| Formula | Case | Theory | Remark | Isotropic C-13 hyperfine coupling of the atom with the most spin (charge state -1) [MHz] |
|---|---|---|---|---|
| a Si vacancy near the interface of SiO2 on the polar faces of 4H-SiC (model 4) | 6.4 Å into the 4H-SiC from interface 2, the C face, (000-1), of 4H-SiC against SiO2, at a site bonded to 4 C | HSE06 | one site in one model; this method missed its lab check | 47.3 |